compound	space group	system	functional	result
orthorhombic Al6Mn	-	-0.8% [010] uniaxial strain	DFT-r2SCAN	distance from manganese to the furthest atom in its first coordination sphere 2.608 Å; ⟨ε⊥⟩ 0.196 %
Co3MnPt2	C2/m	+0.75% [010] uniaxial strain	DFT-PBEsol	distance from manganese to the furthest atom in its first coordination sphere 2.625 Å; ⟨ε⊥⟩ -0.273 %
manganese dioxide	Pnnm	-	DFT-PBEsol	distance from manganese to the furthest atom in its first coordination sphere 1.877 Å